DFT results

DFT-r2SCAN predicts that substitutional Li on the Y site (LiY) in rhombohedral YOF (R$\bar{3}$m) has a distance from the Li atom to its nearest neighbour, O (charge 0) of 1.95 Å and a displacement of the Li atom from the lattice site (charge 0) of 0.47 Å.